Calculated properties

## monoclinic hafnium dioxide (space group P21/c), W_Hf-V_Hf pair, net spin moment: 1 μB for charge -1, 0 μB for charge -2
r²SCAN results
remark: one charge is never the lowest (negative U); the host also self-traps holes; such energies were too low in their lab check
vertical hole photoionization energy of the defect in charge state -1: 2.16 eV